DFT results

Boltzmann equation in r²SCAN+U gives Mg2FeGaAl2O8 (No. 44) (temperature: 300) an average phonon linewidth-to-frequency ratio at 300 K from the Boltzmann transport equation with r2SCAN+U of 0.74 % and a relative contribution of phonon coherences to the lattice thermal conductivity at 300 K (BTE, r2SCAN+U) of 1.63 %.
phonons at Γ and the response to a field (r²SCAN+rVV10) predicts that chalcopyrite InGaAs2 (temperature: 300, bands: hse06, carriers: holes, doping: 19) has a low-frequency dielectric constant used as input to AMSET of 14.7 and a polar phonon effective energy ħω_eff of 31 meV.
r²SCAN+rVV10 gives AgTe7 (No. 5) a net spin moment of 0.00 Bohr magnetons per atom.
r²SCAN+U predicts that CaV2O4 (No. 88) has a shear elastic modulus of 39 GPa and an E-modulus of 105 GPa.
G₀W₀@r²SCAN gives YAu (Cmcm) a τe at 2 eV (G₀W₀) of 3.9 fs, a G₀W₀ IMFP for 2 eV electrons of 1.6 nm, a G₀W₀ IMFP for 5 eV electrons of 0.4 nm, a hot-hole lifetime at 2 eV (G0W0) of 2.2 fs and a hole λ_inel (2 eV, G₀W₀) of 1.5 nm.
Boltzmann equation in PET-MAD, on a structure that the potential relaxed and DFT didn't predicts that YScTe2Se2 (No. 2) (temperature: 300) has an average lattice thermal conductivity at 300 K from the Boltzmann transport equation with a machine-learned potential of 0.95 W/m-K, a phonon thermal conductivity in the direction of highest conductivity at 300 K from Boltzmann transport calculations with an ML potential of 1.19 W/m-K, a κL along the lowest-κ direction at 300 K (MLIP, BTE) of 0.76 W/m-K, a ratio of maximum to minimum directional lattice thermal conductivity at 300 K from the Boltzmann transport equation with a machine learning interatomic potential of 1.56, an average isotopically pure lattice thermal conductivity at 300 K (BTE, machine-learning potential) of 0.96 W/m-K and a mode-averaged relative phonon linewidth ⟨Γ/ω⟩ (MLFF + BTE, 300 K) of 4.27 %.
r²SCAN gives Hg2Ga3 (No. 220) a ⟨ε2^inter⟩ (λ = 800–2500 nm) of 99.9, a mean absorption cross section per unit volume of a small sphere in water at wavelengths from 700 to 1350 nm of 1.4 μm² per μm³ and a mean absorption cross section per unit volume of a small sphere in water at wavelengths from 400 to 700 nm of 7.2 μm² per μm³.
HSEsol gives Cu2B2Se3S (No. 31) (remark: without LO-TO splitting) a highest Γ-point phonon frequency of 742 cm-1.
r²SCAN predicts that the (100) surface of Lu4C3 (I-43d) (remark: may be polar) has a surface energy per unit area of 1.90 J/m².
r²SCAN gives SiC (P6cc) a hydrostatic piezoelectric charge coefficient of 0.0 pC/N, a minimum principal converse piezoelectric coefficient d with the field along the polar axis of -0.5 pC/N, a largest shear piezoelectric strain constant of 1.1 pC/N and a k²_max (thickness-shear mode) of 0.3 %.
r²SCAN predicts that Ti2CN (No. 123) has a ρ of 5.17 g/cc, an energy relative to the most stable decomposition products of 6 meV atom⁻¹, a cohesive energy per atom of 6.94 eV atom⁻¹ and a density of states at the Fermi energy of 0.31 per eV per atom.
r²SCAN+rVV10 gives LaIn5I8 (I-4) an atomic volume of 38.2 Å^3/atom.
r²SCAN predicts that NaCaMgAlS4 (No. 7) has a ρ of 2.37 g/cc and a cohesive energy per atom of 4.21 eV atom⁻¹.
r²SCAN gives LiIr3O8 (No. 65) an atomic volume of 10.4 Å^3/atom.
r²SCAN predicts that TaNb3C4 (Pm-3m) has a bulk modulus B of 320 GPa.
r²SCAN+U gives Ga2SnV4O10F2 (No. 8) an enthalpy of formation of -2.38 eV atom⁻¹.
r²SCAN gives Be2ScSbO6 (R-3) an atomic volume of 10.0 Å^3/atom.
r²SCAN gives PbSb2O6-type calcium metaantimonate (No. 162) a ρ of 5.23 g/cc, an energy relative to the most stable decomposition products of -78 meV atom⁻¹ and a cohesive energy per atom of 4.76 eV atom⁻¹.
perturbation theory (r²SCAN) gives LaMo3O6 (No. 2) (temperature: 900, bands: hse06, carriers: electrons, doping: 19) a high-frequency dielectric constant used as input to AMSET of 9.1.
r²SCAN predicts that a (001)-oriented PtSiS surface (No. 61) has an ionization potential of 5.74 eV.
r²SCAN predicts that Mg3Sb2 (P2/m) has an enthalpy of formation of -0.50 eV atom⁻¹. Experimentally, Mg3Sb2 (hexagonal, P-3m1) has a formation enthalpy of -300 kJ/mol (298 K).
r²SCAN+rVV10 predicts that Mg3As2 (Fdd2) has a net spin moment of 0.00 Bohr magnetons per atom.
r²SCAN gives BaSrHgSn (No. 38) a shear elastic modulus of 12 GPa and an E-modulus of 31 GPa.
r²SCAN+U predicts that iron aluminate (FeAl2O4) (No. 141) has a net spin moment of 0.00 Bohr magnetons per atom.
r²SCAN gives a (01-12)-oriented Ca2Cu3Zn8Al6 surface (No. 166) a surface energy per unit area of 1.22 J/m².
Boltzmann equation in r²SCAN+U gives RbCrV3O8 (No. 8) (temperature: 300) (remark: without scattering by spins) an average lattice thermal conductivity at 300 K from the Boltzmann transport equation with r2SCAN+U of 7.57 W/m-K, a smallest eigenvalue of the κ_lat tensor (r2SCAN+U, T = 300 K) of 4.29 W/m-K and a ratio of the largest to the smallest principal lattice thermal conductivity at 300 K in r2SCAN with a Hubbard U correction of 3.2.
HSE predicts that LiOsAlH6 (No. 146) has a calculated smallest direct band-gap energy Eg,dir of 4.26 eV and a ρ of 4.53 g/cc.
r²SCAN+U predicts that Li3UF6 (No. 11) (remark: the magnetic order is undecided) has a net spin moment of 0.30 Bohr magnetons per atom.
HSE predicts that Zn5OS4 (No. 82) has a calculated smallest direct band-gap energy Eg,dir of 2.94 eV.
vdW-DF-cx gives BiScS3 (No. 160) a ρ of 5.03 g/cc and an energy relative to the most stable decomposition products of 68 meV atom⁻¹.
r²SCAN+U+rVV10, by a search for non-collinear orders gives TiV2Cl6 (No. 162) a net magnetic moment (non-collinear calculation) of 4.00 μB per formula unit.
r²SCAN+DMFT at 600 K with a fixed double counting gives Fe5Te4 (No. 99) (double counting: fixed, bands: r2scan, kelvin: 600) a relative change in resistivity for a tenfold reduction in the assumed scattering rate of 1 %, a paramagnetic-state power factor at 600 K from dynamical mean-field theory of 0.7 μW/(cm K²) and a paramagnetic-state electron thermal conductivity at 600 K from dynamical mean-field theory of 4.2 W/m-K.